First-principles data

## Fe3SnGe(10-11) surface (R-3m), 12.7 Å thick film
PBEsol results
work function φ: 4.6 eV

## Pt2Al3, slab model of the (11-20) surface, roughly 8 Å in thickness, outermost Al sites occupied by Ge
r2SCAN results
work function φ: 4.8 eV

## UCuSb2 (P4/nmm), (100) surface, 8.6 Å film
v2-sregTM results
work function φ: 4.1 eV

## Ti2Al, slab model of the (010) surface, ~9 Å thick
LDA results
work function φ: 4.5 eV

## MoIr2Al (P4/mmm), (110) surface, 8.0 Å film
HSE06 results
work function φ: 4.8 eV

## ReOF2, Mn-on-Re substitution in a sheet, substitution level 1/8
HSE06 results
remark: doubtful
work function φ: 7.6 eV

## Te (Pm-3m), (110) surface, 8.9 Å film
r2SCAN results
work function φ: 4.9 eV
experiment: Te (hexagonal, P3121): work function = 4.95 eV

## TiRuIrAl(110) surface (F-43m), 8.5 Å thick film
TASK results
work function φ: 4.3 eV

## WRh2Co, (100) film, about 8 Å thick ({0001} on the underlying hexagonal axes)
HISS results
remark: doubtful
work function φ: 5.1 eV

## Fe5Pt5Pd2(100) surface (C2/m), 12.1 Å thick film
r2SCAN results
work function φ: 4.7 eV

## Y6Bi5Te(010) surface (C2/m), 6.6 Å thick film
HISS results
work function φ: 3.7 eV

## VSi2O6(001) surface (C2/c), 7.5 Å thick film
r2SCAN results
work function φ: 7.2 eV